ωB97M-V/SMD//B3LYP-D4 run on wet chemical oxidation of the Si-Ge bond in SiGe (cluster model SiHF2-GeH3) by HO2⁻ in water, 3 further explicit waters, etchant at 1 mol/L, multistep oxidation (remark: this method missed its lab check) finished: electronic energy ΔE of the prereaction complex referenced to the free reactants = -32.0 kJ/mol, electronic energy of the intermediate adduct with respect to the isolated reactants = -113.3 kJ/mol, electronic energy of the second transition state relative to the separated reactants (Ge-O forms, Si-Ge breaks, O-O breaks and H transfer) = -70.6 kJ/mol, electronic energy of the exit-channel complex relative to the separated-reactant asymptote = -592.3 kJ/mol
ωB97M-V/SMD//B3LYP-D4 run on the aqueous oxidation of the Si-Si bond of SiH2(OH)-Si(OH)3 (a cluster model of silicon) by peracetic acid, 3 further explicit waters, etchant at 1 mol/L, multistep oxidation (remark: this method missed its lab check) finished: electronic energy ΔE of the prereaction complex referenced to the free reactants = -55.3 kJ/mol, electronic energy of TS1 (Si–O bond formation) relative to the isolated reactants = 0.4 kJ/mol, electronic energy of the intermediate relative to the separated reactants (with the bond whole) = -15.7 kJ/mol, electronic energy of the second transition state relative to the separated reactants (Si-O forms, Si-Si breaks and O-O breaks) = -11.2 kJ/mol, electronic energy of the exit-channel complex relative to the separated-reactant asymptote = -653.4 kJ/mol
ωB97M-V/SMD//B3LYP-D4 run on Si-O bond-breaking step in wet etching of low-k SiCOH (modeled by the Si(CH3)(OH)2-OSiH3 cluster) by H3PO4 in water, 3 further explicit waters, etchant at 1 mol/L, associative path (remark: this method missed its lab check) finished: electronic energy ΔE of the prereaction complex referenced to the free reactants = -44.4 kJ/mol, electronic energy of TS1 (Si–O bond formation) relative to the isolated reactants = 2.4 kJ/mol, electronic energy of the intermediate adduct with respect to the isolated reactants = -5.0 kJ/mol, electronic energy of TS2 (Si-O bond cleavage and H transfer) relative to the separated reactants = 20.5 kJ/mol, electronic energy of the exit-channel complex relative to the separated-reactant asymptote = -40.4 kJ/mol
ωB97M-V/SMD//B3LYP-D4 run on Sn-O bond breaking by HF(aq) in SnO2 modeled as a Sn(OH)3-OSn(OH)3 cluster, 1 further explicit water, etchant at 1 mol/L, a path on which the metal first binds the new group (remark: this method missed its lab check; includes the metal's uptake of water; the metal may hold too few waters; forms with a further bridge, which can be much lower, were left out) finished: electronic energy ΔE of the prereaction complex referenced to the free reactants = -65.0 kJ/mol, electronic energy ΔE of transition state 1 (hydrogen transfer and Sn–F bond formation) referenced to the free reactants = -58.8 kJ/mol, electronic energy change from separated reactants to the intermediate in which the metal has gained a ligand other than water and the bond is still intact = -126.4 kJ/mol, electronic energy of TS2 (Sn-O bond cleavage) relative to the separated reactants = -75.6 kJ/mol, electronic energy of the exit-channel complex relative to the separated-reactant asymptote = -74.6 kJ/mol
ωB97M-V/SMD//B3LYP-D4 run on aqueous cleavage of the Si-O bond of C6H18O3Si3 (SMILES C[Si]1(C)O[Si](C)(C)[O:2][Si:1](C)(C)O1, between its mapped atoms) by acid hydrolysis with H3O⁺, 3 further explicit waters, etchant at 1 mol/L, associative path (remark: this method missed its lab check; probably too high, as the hydronium must stay beside the bond) finished: electronic energy ΔE of the prereaction complex referenced to the free reactants = -50.0 kJ/mol, electronic energy ΔE of transition state 1 (hydrogen transfer and Si–O bond formation) referenced to the free reactants = 27.1 kJ/mol, electronic energy of formation of the first intermediate (adduct) from the isolated reactants = 14.8 kJ/mol, electronic energy ΔE of intermediate 2 (adduct) referenced to the free reactants = 13.6 kJ/mol, electronic energy of TS2 (Si-O bond cleavage and H transfer) relative to the separated reactants = 18.1 kJ/mol, electronic energy of the exit-channel complex relative to the separated-reactant asymptote = -34.3 kJ/mol
ωB97M-V/SMD//B3LYP-D4 run on Si-Ge bond breaking by HF(aq) in SiGe modeled as a Si(GeH3)2(OH)-GeH3 cluster, 3 further explicit waters, etchant at 1 mol/L, associative path (remark: this method missed its lab check) finished: electronic energy ΔE of the prereaction complex referenced to the free reactants = -35.0 kJ/mol, electronic energy ΔE of transition state 1 (2 hydrogen transfers and Si–F bond formation) referenced to the free reactants = 1.4 kJ/mol, electronic energy of formation of the first intermediate (adduct) from the isolated reactants = -4.3 kJ/mol, electronic energy of TS2 (Si-Ge bond cleavage) relative to the separated reactants = 14.7 kJ/mol, Eel(INT2, bond cleaved, new group on the center) − Eel(separated reactants) = 9.5 kJ/mol, E(TS3) − E(separated reactants) for the step with 2 H transfers = 23.3 kJ/mol
ωB97M-V/SMD//B3LYP-D4 run on the aqueous cleavage of the Si-O bond of Si(OSiH3)2(OH)-OSiH3 (a cluster model of SiO2) by F⁻ with NH4⁺, 3 further explicit waters, etchant at 1 mol/L, its parts already together, associative path (remark: this method missed its lab check) finished: electronic energy ΔE of the prereaction complex referenced to the free reactants = -50.0 kJ/mol, electronic energy of TS1 (Si–F bond formation) relative to the isolated reactants = -35.3 kJ/mol, electronic energy of the intermediate adduct with respect to the isolated reactants = -59.2 kJ/mol, electronic energy of TS2 (Si-O bond cleavage) relative to the separated reactants = -2.9 kJ/mol, electronic energy of the exit-channel complex relative to the separated-reactant asymptote = -38.4 kJ/mol
ωB97M-V/SMD//B3LYP-D4 run on aqueous cleavage of the Sn-O bond of Sn(CH3)(OH)2-OSn(OH)2CH3 (a cluster model of a tin-oxo resist) by Cl⁻, 3 further explicit waters, etchant at 1 mol/L, a path on which the metal first binds the new group (remark: this method missed its lab check; includes the metal's uptake of water; the metal may hold too few waters; forms with a further bridge, which can be much lower, were left out) finished: electronic energy ΔE of the prereaction complex referenced to the free reactants = -63.1 kJ/mol, electronic energy of TS1 (Sn–Cl bond formation) relative to the isolated reactants = -66.5 kJ/mol, electronic energy change from separated reactants to the intermediate in which the metal has gained a ligand other than water and the bond is still intact = -99.9 kJ/mol, electronic energy of TS2 (Sn-O bond cleavage) relative to the separated reactants = -57.9 kJ/mol, electronic energy of the exit-channel complex relative to the separated-reactant asymptote = -72.7 kJ/mol
ωB97M-V/SMD//B3LYP-D4 run on the aqueous oxidation of the Si-Si bond of SiH(SiH3)2-SiH3 (a cluster model of silicon) by peracetic acid, 3 further explicit waters, etchant at 1 mol/L, one-step oxidation (remark: this method missed its lab check) finished: electronic energy ΔE of the prereaction complex referenced to the free reactants = -30.7 kJ/mol, electronic energy of the transition state relative to the separated reactants (2 Si-O bonds form, Si-Si breaks, O-O breaks and 2 H transfers) = 57.9 kJ/mol, electronic energy of the exit-channel complex relative to the separated-reactant asymptote = -516.9 kJ/mol
ωB97M-V/SMD//B3LYP-D4 run on cleavage of the Si–O bond in the Ga silicate model cluster Si(OH)3-OGa(OH)2(H2O) by aqueous HF in the presence of H3O⁺, 3 further explicit waters, etchant at 1 mol/L, its parts already together, associative path (remark: this method missed its lab check; includes the metal's uptake of water; the metal may hold too few waters; forms with a further bridge, which can be much lower, were left out) finished: electronic energy ΔE of the prereaction complex referenced to the free reactants = -99.8 kJ/mol, electronic energy ΔE of transition state 1 (hydrogen transfer and Si–F bond formation) referenced to the free reactants = -60.9 kJ/mol, electronic energy of formation of the first intermediate (adduct) from the isolated reactants = -77.1 kJ/mol, electronic energy of TS2 (2 H transfers) relative to the separated reactants = -68.7 kJ/mol, electronic energy ΔE of intermediate 2 (adduct) referenced to the free reactants = -90.5 kJ/mol, E(TS3) − E(separated reactants) for the step with 2 H transfers = -65.3 kJ/mol
ωB97M-V/SMD//B3LYP-D4 run on Ga-O bond breaking by acid hydrolysis (H3O⁺, aqueous) in the GaF2(H2O)-OGa(OH)2(H2O) cluster model of Ga2O3, 3 further explicit waters, etchant at 1 mol/L, hydrolysis (remark: this method missed its lab check; includes the metal's uptake of water; the metal may hold too few waters; forms with a further bridge, which can be much lower, were left out) finished: electronic energy ΔE of the prereaction complex referenced to the free reactants = -116.2 kJ/mol, transition-state electronic energy for Ga–O bond cleavage relative to separated reactants = -77.0 kJ/mol, electronic energy of the exit-channel complex relative to the separated-reactant asymptote = -90.9 kJ/mol
ωB97M-V/SMD//B3LYP-D4 run on aqueous-phase scission of the germanium–silicon bond in GeH2(SiH3)-SiH3 (a molecular model for SiGe) by the HF2⁻ ion, 3 further explicit waters, etchant at 1 mol/L, direct path with no adduct (remark: this method missed its lab check) finished: electronic energy ΔE of the prereaction complex referenced to the free reactants = -20.6 kJ/mol, electronic energy of the transition state relative to the separated reactants (Ge-F forms, Ge-Si breaks and H transfer) = 115.1 kJ/mol, electronic energy of the exit-channel complex relative to the separated-reactant asymptote = -32.6 kJ/mol
ωB97M-V/SMD//B3LYP-D4 run on Si nitride Si-N bond cleavage by OH⁻ (Si(NH2)3-NHSiF3 cluster, aqueous phase), 3 further explicit waters, etchant at 1 mol/L, associative path (remark: this method missed its lab check) finished: electronic energy ΔE of the prereaction complex referenced to the free reactants = -51.0 kJ/mol, electronic energy ΔE of transition state 1 (hydrogen transfer and Si–O bond formation) referenced to the free reactants = -8.1 kJ/mol, electronic energy of the intermediate adduct with respect to the isolated reactants = -55.8 kJ/mol, electronic energy of TS2 (Si-N bond cleavage) relative to the separated reactants = -28.7 kJ/mol, electronic energy of the exit-channel complex relative to the separated-reactant asymptote = -83.6 kJ/mol
ωB97M-V/SMD//B3LYP-D4 run on cleavage of the Si–O bond in Si(OH)3-OH by aqueous HF, 1 further explicit water, etchant at 1 mol/L, associative path (remark: this method missed its lab check) finished: electronic energy ΔE of the prereaction complex referenced to the free reactants = -23.7 kJ/mol, electronic energy ΔE of transition state 1 (2 hydrogen transfers and Si–F bond formation) referenced to the free reactants = 22.4 kJ/mol, electronic energy of the intermediate adduct with respect to the isolated reactants = -37.1 kJ/mol, electronic energy of TS2 (Si-O bond cleavage) relative to the separated reactants = -32.2 kJ/mol, electronic energy of the exit-channel complex relative to the separated-reactant asymptote = -56.0 kJ/mol
ωB97M-V/SMD//B3LYP-D4 run on In-N bond breaking by HF(aq) in InN modeled as an In(OH)F(H2O)-NHIn(OH)2(H2O) cluster, 3 further explicit waters, etchant at 1 mol/L, a path on which the metal first binds the new group (remark: this method missed its lab check; includes the metal's uptake of water; the metal may hold too few waters; forms with a further bridge, which can be much lower, were left out) finished: electronic energy ΔE of the prereaction complex referenced to the free reactants = -135.4 kJ/mol, electronic energy of the first transition state relative to the separated reactants (In-F forms and In-O breaks) = -106.0 kJ/mol, electronic energy change from separated reactants to the intermediate in which the metal has gained a ligand other than water and the bond is still intact = -146.2 kJ/mol, electronic energy of TS2 (In-N bond cleavage and H transfer) relative to the separated reactants = -80.8 kJ/mol, electronic energy of the exit-channel complex relative to the separated-reactant asymptote = -142.3 kJ/mol
ωB97M-V/SMD//B3LYP-D4 run on the aqueous cleavage of the Si-Si bond of Si(OH)3-SiH3 (a cluster model of silicon) by OH⁻, 3 further explicit waters, etchant at 1 mol/L, associative path (remark: this method missed its lab check) finished: electronic energy ΔE of the prereaction complex referenced to the free reactants = -86.6 kJ/mol, electronic energy ΔE of transition state 1 (hydrogen transfer and Si–O bond formation) referenced to the free reactants = -46.4 kJ/mol, electronic energy of formation of the first intermediate (adduct) from the isolated reactants = -69.5 kJ/mol, electronic energy at the second saddle point (breaking Si···Si bond) with the separated reactants taken as zero = -51.1 kJ/mol, Eel(INT2, bond cleaved, new group on the center) − Eel(separated reactants) = -96.7 kJ/mol, electronic energy change from the separated reactants to transition state 3 (hydrogen transfer) = -81.6 kJ/mol
ωB97M-V/SMD//B3LYP-D4 run on the aqueous oxidation of the Si-Sn bond of SiH3-SnH3 (a cluster model of SiGeSn) by peracetic acid, 3 further explicit waters, etchant at 1 mol/L, one-step oxidation (remark: this method missed its lab check) finished: electronic energy ΔE of the prereaction complex referenced to the free reactants = -26.0 kJ/mol, electronic energy of the transition state relative to the separated reactants (Si-O forms, Sn-O forms, Si-Sn breaks, O-O breaks and 2 H transfers) = 55.5 kJ/mol, electronic energy of the exit-channel complex relative to the separated-reactant asymptote = -463.8 kJ/mol
ωB97M-V/SMD//B3LYP-D4 run on the aqueous cleavage of the Si-O bond of Si(OH)3-OSi(OH)3 (a cluster model of SiO2) by acid hydrolysis with H3O⁺, 1 further explicit water, etchant at 1 mol/L, associative path (remark: this method missed its lab check; with so few waters the separated reactants lie too high, so the etchant seems too reactive) finished: electronic energy ΔE of the prereaction complex referenced to the free reactants = -42.9 kJ/mol, electronic energy ΔE of transition state 1 (hydrogen transfer and Si–O bond formation) referenced to the free reactants = 16.1 kJ/mol, electronic energy of the intermediate adduct with respect to the isolated reactants = 14.4 kJ/mol, electronic energy of TS2 (Si-O bond cleavage and H transfer) relative to the separated reactants = 28.5 kJ/mol, electronic energy of the exit-channel complex relative to the separated-reactant asymptote = -22.7 kJ/mol
ωB97M-V/SMD//B3LYP-D4 run on hydrolysis of the W–O bond in the WO3 cluster model WO2(OH)-OWO2OH by H2O in aqueous solution, 3 further explicit waters, in pure water, hydrolysis (remark: this method missed its lab check; includes the metal's uptake of water; the metal may hold too few waters; forms with a further bridge, which can be much lower, were left out) finished: electronic energy ΔE of the prereaction complex referenced to the free reactants = -104.1 kJ/mol, transition-state electronic energy for W–O bond cleavage relative to separated reactants = -48.4 kJ/mol, electronic energy of the exit-channel complex relative to the separated-reactant asymptote = -48.2 kJ/mol
ωB97M-V/SMD//B3LYP-D4 run on the aqueous cleavage of the Si-O bond of Si(CH2SiH3)(OH)2-OSiH3 (a cluster model of a low-k film or a silane's monolayer) by water, 3 further explicit waters, in pure water, associative path (remark: this method missed its lab check) finished: electronic energy ΔE of the prereaction complex referenced to the free reactants = -38.9 kJ/mol, electronic energy ΔE of transition state 1 (2 hydrogen transfers and Si–O bond formation) referenced to the free reactants = 38.2 kJ/mol, electronic energy of the intermediate adduct with respect to the isolated reactants = 34.2 kJ/mol, electronic energy of TS2 (Si-O bond cleavage and H transfer) relative to the separated reactants = 42.1 kJ/mol, electronic energy of the exit-channel complex relative to the separated-reactant asymptote = -24.4 kJ/mol
ωB97M-V/SMD//B3LYP-D4 run on H3O⁺-mediated Si–C bond hydrolysis in SiF3–CH3 (low-k SiCOH cluster model) in aqueous solution, 6 further explicit waters, etchant at 1 mol/L, associative path (remark: this method missed its lab check; probably too high, as the hydronium must stay beside the bond) finished: electronic energy ΔE of the prereaction complex referenced to the free reactants = -18.9 kJ/mol, electronic energy ΔE of transition state 1 (hydrogen transfer and Si–O bond formation) referenced to the free reactants = 4.9 kJ/mol, electronic energy of the intermediate adduct with respect to the isolated reactants = -17.9 kJ/mol, electronic energy of TS2 (Si-C bond cleavage and H transfer) relative to the separated reactants = 99.2 kJ/mol, electronic energy of the exit-channel complex relative to the separated-reactant asymptote = -106.8 kJ/mol
ωB97M-V/SMD//B3LYP-D4 run on the aqueous cleavage of the Si-N bond of Si(OH)3-NHCH3 (a cluster model of SiCN) by water (helped by H3PO4), 3 further explicit waters, etchant at 1 mol/L, associative path (remark: this method missed its lab check) finished: electronic energy ΔE of the prereaction complex referenced to the free reactants = -90.6 kJ/mol, electronic energy of TS1 (Si–O bond formation) relative to the isolated reactants = -77.3 kJ/mol, electronic energy of formation of the first intermediate (adduct) from the isolated reactants = -93.4 kJ/mol, ΔE_elec of the H-transfer transition state TS2 vs. separated reactants = -90.2 kJ/mol, electronic energy ΔE of intermediate 2 (adduct) referenced to the free reactants = -103.2 kJ/mol, relative electronic energy of TS3 (Si-N scission, separated reactants set to zero) = -70.3 kJ/mol
ωB97M-V/SMD//B3LYP-D4 run on the aqueous cleavage of the Ti-O bond of Ti(OH)3-OSi(OH)3 (a cluster model of a silicate of Ti) by HF2⁻, 3 further explicit waters, etchant at 1 mol/L, a path on which the metal first binds the new group (remark: this method missed its lab check; includes the metal's uptake of water; the metal may hold too few waters; forms with a further bridge, which can be much lower, were left out) finished: electronic energy ΔE of the prereaction complex referenced to the free reactants = -82.2 kJ/mol, electronic energy of TS1 (Ti–F bond formation) relative to the isolated reactants = -70.7 kJ/mol, ΔE_elec(separated reactants → IM1, bond unbroken, new metal-bound group other than H2O) = -121.9 kJ/mol, E_elec of the Ti–F bond-forming transition state TS2 relative to the sum of the isolated reactant energies = -102.9 kJ/mol, electronic energy ΔE of intermediate 2 measured from the isolated reactants, with the bond retained and a new non-aqua ligand on the metal = -152.6 kJ/mol, E(TS3) − E(separated reactants) for the step with 2 H transfers = -88.8 kJ/mol
ωB97M-V/SMD//B3LYP-D4 run on the aqueous cleavage of the In-O bond of In(OH)2(H2O)-OIn(OH)2(H2O) (a cluster model of In2O3) by F⁻, 3 further explicit waters, etchant at 1 mol/L, a path on which the metal first binds the new group (remark: this method missed its lab check; includes the metal's uptake of water; the metal may hold too few waters; forms with a further bridge, which can be much lower, were left out) finished: electronic energy ΔE of the prereaction complex referenced to the free reactants = -107.8 kJ/mol, electronic energy of TS1 (In–F bond formation) relative to the isolated reactants = -90.3 kJ/mol, electronic energy change from separated reactants to the intermediate in which the metal has gained a ligand other than water and the bond is still intact = -121.9 kJ/mol, electronic energy of TS2 (In-O bond cleavage) relative to the separated reactants = -81.7 kJ/mol, electronic energy of the exit-channel complex relative to the separated-reactant asymptote = -88.9 kJ/mol
ωB97M-V/SMD//B3LYP-D4 run on V-O bond breaking by acid hydrolysis (H3O⁺, aqueous) in the VO(OH)2-OVO(OH)2 cluster model of V2O5, 3 further explicit waters, etchant at 1 mol/L, hydrolysis (remark: this method missed its lab check; probably too high, as the hydronium must stay beside the bond; includes the metal's uptake of water; the metal may hold too few waters; forms with a further bridge, which can be much lower, were left out) finished: electronic energy ΔE of the prereaction complex referenced to the free reactants = -36.8 kJ/mol, transition-state electronic energy for V–O bond cleavage relative to separated reactants = 0.3 kJ/mol, electronic energy of the exit-channel complex relative to the separated-reactant asymptote = -20.4 kJ/mol
ωB97M-V/SMD//B3LYP-D4 run on aqueous-phase scission of the silicon–oxygen bond in Si(OSiH3)2(OH)-OSiH3 (a molecular model for SiO2) by H2O2 (whose oxygen–oxygen bond stays intact), 3 further explicit waters, etchant at 1 mol/L, associative path (remark: this method missed its lab check) finished: electronic energy ΔE of the prereaction complex referenced to the free reactants = -38.6 kJ/mol, electronic energy ΔE of transition state 1 (hydrogen transfer and Si–O bond formation) referenced to the free reactants = 9.8 kJ/mol, electronic energy of formation of the first intermediate (adduct) from the isolated reactants = 5.0 kJ/mol, ΔE_elec of the H-transfer transition state TS2 vs. separated reactants = 18.8 kJ/mol, electronic energy ΔE of intermediate 2 (adduct) referenced to the free reactants = 11.9 kJ/mol, relative electronic energy of TS3 (Si-O scission, separated reactants set to zero) = 15.6 kJ/mol
ωB97M-V/SMD//B3LYP-D4 run on hydrolytic Si–O cleavage facilitated by aqueous F⁻ in a Si(OSiH3)F2-OSiH3 cluster representing SiO2, 3 further explicit waters, etchant at 1 mol/L, associative path (remark: this method missed its lab check) finished: electronic energy ΔE of the prereaction complex referenced to the free reactants = -53.0 kJ/mol, electronic energy of TS1 (Si–O bond formation) relative to the isolated reactants = -31.6 kJ/mol, electronic energy of formation of the first intermediate (adduct) from the isolated reactants = -54.8 kJ/mol, ΔE_elec of the H-transfer transition state TS2 vs. separated reactants = -42.2 kJ/mol, electronic energy ΔE of intermediate 2 (adduct) referenced to the free reactants = -67.8 kJ/mol, E_elec of the Si–O cleavage/H-transfer transition state TS3 relative to the sum of the isolated reactant energies = -32.5 kJ/mol
ωB97M-V/SMD//B3LYP-D4 run on reaction of OH⁻ with GeH(GeH3)2-H (a germanium cluster model) in water that breaks the Ge–H bond, 4 further explicit waters, etchant at 1 mol/L, direct path with no adduct (remark: this method missed its lab check) finished: electronic energy ΔE of the prereaction complex referenced to the free reactants = -26.9 kJ/mol, ΔE_elec of the intermediate (bond ruptured, new substituent on the central atom) relative to infinitely separated reactants = 55.6 kJ/mol, ΔE_elec of the H-transfer transition state TS2 vs. separated reactants = 70.2 kJ/mol, electronic energy of the exit-channel complex relative to the separated-reactant asymptote = -10.6 kJ/mol
ωB97M-V/SMD//B3LYP-D4 run on F⁻-induced Si–N bond scission in Si(OH)3-NH2 (a cluster representing silicon nitride) in water, 3 further explicit waters, etchant at 1 mol/L, associative path (remark: this method missed its lab check) finished: electronic energy ΔE of the prereaction complex referenced to the free reactants = -63.3 kJ/mol, electronic energy of TS1 (Si–F bond formation) relative to the isolated reactants = -34.8 kJ/mol, electronic energy of formation of the first intermediate (adduct) from the isolated reactants = -56.3 kJ/mol, ΔE_elec of the H-transfer transition state TS2 vs. separated reactants = -30.7 kJ/mol, electronic energy ΔE of intermediate 2 (adduct) referenced to the free reactants = -54.4 kJ/mol, electronic energy change from the separated reactants to transition state 3 (hydrogen transfer) = -44.9 kJ/mol
ωB97M-V/SMD//B3LYP-D4 run on aqueous-phase gallium–arsenic bond oxidation of Ga(OH)2(H2O)-AsH2 (a model cluster for GaAs) with H2O2 as the oxidizing agent and H3O⁺ present, 3 further explicit waters, etchant at 1 mol/L, its parts already together, multistep oxidation (remark: this method missed its lab check; includes the metal's uptake of water; the metal may hold too few waters) finished: electronic energy ΔE of the prereaction complex referenced to the free reactants = -109.5 kJ/mol, electronic energy of the first intermediate relative to the separated reactants (with the bond whole and no new group other than water on the metal after the oxidant has split) = -346.2 kJ/mol, electronic energy of TS2 (2 H transfers) relative to the separated reactants = -334.0 kJ/mol, electronic energy of the second intermediate relative to the separated reactants (with the bond whole and no new group other than water on the metal after the oxidant has split) = -386.4 kJ/mol, relative electronic energy of TS3 (Ga-As scission, separated reactants set to zero) = -364.0 kJ/mol, electronic energy of the exit-channel complex relative to the separated-reactant asymptote = -411.5 kJ/mol
ωB97M-V/SMD//B3LYP-D4 run on wet-etch reaction in which aqueous F⁻ breaks the Si-Si bond of silicon modeled as a Si(OH)F2-SiH3 cluster, 3 further explicit waters, etchant at 1 mol/L, associative path (remark: this method missed its lab check) finished: electronic energy ΔE of the prereaction complex referenced to the free reactants = -44.4 kJ/mol, electronic energy of TS1 (Si–F bond formation) relative to the isolated reactants = -54.3 kJ/mol, electronic energy of formation of the first intermediate (adduct) from the isolated reactants = -86.5 kJ/mol, electronic energy at the second saddle point (breaking Si···Si bond) with the separated reactants taken as zero = -6.1 kJ/mol, Eel(INT2, bond cleaved, new group on the center) − Eel(separated reactants) = -15.8 kJ/mol, E(TS3) − E(separated reactants) for the step with 2 H transfers = -7.6 kJ/mol
ωB97M-V/SMD//B3LYP-D4 run on aqueous cleavage of the Si-O bond of Si(OH)-O at a bridgehead of the cage Si(OSiH2O)3SiH (a cluster model of SiO2) by acid hydrolysis with H3O⁺, 3 further explicit waters, etchant at 1 mol/L, associative path (remark: this method missed its lab check; probably too high, as the hydronium must stay beside the bond) finished: electronic energy ΔE of the prereaction complex referenced to the free reactants = -34.8 kJ/mol, electronic energy ΔE of transition state 1 (hydrogen transfer and Si–O bond formation) referenced to the free reactants = 11.6 kJ/mol, electronic energy of formation of the first intermediate (adduct) from the isolated reactants = 1.9 kJ/mol, ΔE_elec of the H-transfer transition state TS2 vs. separated reactants = 17.2 kJ/mol, electronic energy ΔE of intermediate 2 (adduct) referenced to the free reactants = 13.6 kJ/mol, E_elec of the Si–O cleavage/H-transfer transition state TS3 relative to the sum of the isolated reactant energies = 22.2 kJ/mol